Computed values

Calculations on PbMgO<sub>2</sub> in P4mm (pressure: 3 GPa) with DFT-PBEsol yield a calculated bandgap of 1.3 eV.

Calculations on Sn<sub>2</sub>SrPbO<sub>6</sub> in P4/mmm with DFT-PBE yield an electron effective mass m* of 0.22 m₀.

Calculations on Sn<sub>3</sub>In<sub>2</sub>Ag<sub>2</sub>Au<sub>3</sub> in Pm (pressure: 3 GPa) with DFT-PBEsol yield an electronic DOS in a window of about ±0.2 eV centered on the Fermi energy of 0.362 states/eV per atom.

With DFT-PBE, we obtain for WHfSbP in Imm2 ((001)-plane biaxial strain: -1.2%) a longest Sb bond length in the first coordination shell of 2.891 angstrom and a relative change in the (001) interplanar spacing of 1.292 %.

Calculations on MoW<sub>2</sub>O<sub>9</sub> in Cmmm ((001)-plane biaxial strain: -0.8%) with PET-OMAD-S (machine-learned potential) yield an E(ε) − E(0) of 2.719 meV/atom and a mean in-plane stress σ<sub>∥</sub> (positive = tensile) of -3.664 GPa.

With PET-MAD-S 1.6 (machine-learned potential), we obtain for cubic perovskite CsCdF3 in Pm-3m a lowest Γ-point phonon frequency excluding acoustic modes (imaginary reported as negative) of 82.14 cm-1.

Calculations on AlC2N in P2221 with rSCAN yield an electron effective mass m* of 0.60 m₀.

With DFT-PBEsol, we obtain for TiSnPb<sub>2</sub>S<sub>6</sub> in Amm2 (remark: doubtful) a directional harmonic mean hole mass ⟨1/m<sub>h</sub>*⟩⁻¹ of 1.371 m₀.